* RbSb (P212121), Sn substituting for Sb (7-fold site), 1 in 16: r2SCAN net μ$_{spin}$ per cell 1 μB, largest on-site spin moment 0.254 μB
* As$_{2}$In$_{5}$NP$_{2}$(010) surface (Cm), 6.1 Å thick layer: PBEsol electron affinity χ 4.4 eV
* Al$_{3}$GaMg$_{2}$O$_{8}$ (R3m), neutral missing magnesium atom (6-fold site), 56-atom host supercell: r2SCAN net μ$_{spin}$ per cell 2 μB, largest on-site spin moment 0.466 μB
* IrRu$_{4}$ (R$\bar{3}$m): r2SCAN E$_{f}$ 0.1 eV atom⁻¹
* AlAu$_{3}$Mn$_{2}$(110) surface (P4mm), 9.5 Å thick layer: r2SCAN magnetic moment 1.4 μB per atom
* IrSbTe(001) surface (P2$_{1}$3), 6.4 Å thick layer: r2SCAN calculated band gap E$_{g}$ 0.4 eV
* orthorhombic Se$_{2}$Si, iridium-on-silicon substitution, 1/12 substitution: r²SCAN+D3(BJ) cell length a 5.827 Å, unit-cell edge length b 9.779 Å, c lattice constant 5.966 Å, mean distance between the dopant and its 4 nearest neighbours 2.350 Å, volume change per atom 1.040 %
* CaPt2GeSi (P4/nmm), (100) surface, 12.7 Å film: vdW-DF3-opt2 (remark: doubtful: it includes the strain energy of another functional's geometry) surface energy σ 1.0 J/m^2
* BiISr$_{2}$, (11$\bar{2}$0) thin film, approximately 10 Å thick, indexed in the ordered unit cell, with P on the outermost Bi sites: BLYP electron affinity χ 1.2 eV
* BC$_{4}$N$_{4}$Tl (C2/c), silicon-on-carbon substitution, 1/16 substitution: PET-OMat-S (machine-learned potential) substitutional energy 1.7 eV
* CoIr$_{3}$ (P$\bar{6}$m2), palladium-on-iridium substitution (next to 12 Ir), 1/27 substitution: MACE-MPA-0 (machine-learned potential) substitutional energy 0.5 eV
* Si$_{3}$Ti$_{2}$V(010) surface (Amm2), 3.7 Å thick layer: HISS DOS near E$_{F}$ (about ±0.2 eV) 0.578 states/eV per atom